With CHGNet 0.3.0 (machine-learned potential), we obtain for La3In4Ge (I4/mcm) (+0.75% biaxial strain in the (110) plane) an energy difference ΔE with respect to the unstrained lattice of 0.415 meV per atom and an average in-plane stress (σ_xx + σ_yy)/2 (tensile > 0) of 0.311 GPa. With PET-OMat-S (machine-learned potential), we obtain for CuNiSe2 (P3m1, #156) ((0001) in-plane biaxial strain of +2%) an energy difference ΔE with respect to the unstrained lattice of 6.749 meV per atom and an average in-plane stress (σ_xx + σ_yy)/2 (tensile > 0) of 2.833 GPa. Calculations on CsPbBr2I (P4/mmm, #123) ((100) in-plane biaxial strain of +0.8%) with PBE+D3 yield an energy difference ΔE with respect to the unstrained lattice of 0.920 meV per atom and an average in-plane stress (σ_xx + σ_yy)/2 (tensile > 0) of 0.396 GPa. With PET-OMat-S (machine-learned potential), we obtain for ordered Ge0.375Si0.625 (Cm, #8) ((100) in-plane biaxial strain of +3%, no out-of-plane cell relaxation) an energy difference ΔE with respect to the unstrained lattice of 21.02 meV per atom and an average in-plane stress (σ_xx + σ_yy)/2 (tensile > 0) of 4.669 GPa. Calculations on a nanosheet of GaS (uniaxially strained in-plane by +3%, normal to a shortest lattice vector) with PET-OMAD-S (machine-learned potential) yield an energy difference ΔE with respect to the unstrained lattice of 5.878 meV per atom and a uniaxial stress (tension positive) of 2.188 N/m. Calculations on PdNiSn2 (Pmc2_1, #26) (-1.5% axial strain in the [010] direction) with PBEsol (remark: doubtful) yield an energy difference ΔE with respect to the unstrained lattice of 0.708 meV per atom. With PET-OMat-S (machine-learned potential), we obtain for Ta2NbTiN4 (P3m1) (+1% biaxial strain in the (0001) plane) an energy difference ΔE with respect to the unstrained lattice of 4.138 meV per atom and an average in-plane stress (σ_xx + σ_yy)/2 (tensile > 0) of 6.191 GPa. Calculations on chalcopyrite AgGaSe2 (I-42d) (+3% biaxial strain in the (001) plane) with PBEsol yield an energy difference ΔE with respect to the unstrained lattice of 6.992 meV per atom and an average in-plane stress (σ_xx + σ_yy)/2 (tensile > 0) of 1.526 GPa. With Tersoff (force field), we obtain for Ge-IV ((111) in-plane biaxial strain of -2%) an energy difference ΔE with respect to the unstrained lattice of 7.201 meV per atom and an average in-plane stress (σ_xx + σ_yy)/2 (tensile > 0) of -2.773 GPa. With LDA, we obtain for ordered Mg0.25Cd0.5Hg0.25Te (Pm, #6) (+3.38% shear, axes [010] and [100]) an energy difference ΔE with respect to the unstrained lattice of 1.893 meV per atom and a shear stress component of 0.544 GPa. Calculations on SrGaGeH (P3m1) (+1% biaxial strain in the (10-10) plane) with PET-OMat-S+D3(BJ) (machine-learned potential) yield an energy difference ΔE with respect to the unstrained lattice of 1.296 meV per atom and an average in-plane stress (σ_xx + σ_yy)/2 (tensile > 0) of 1.067 GPa. Calculations on BeBr2 (Ibam, #72) (-3% axial strain in the [001] direction) with PBE+D3(BJ) yield an energy difference ΔE with respect to the unstrained lattice of 3.655 meV per atom and a uniaxial stress (tension positive) of -1.398 GPa.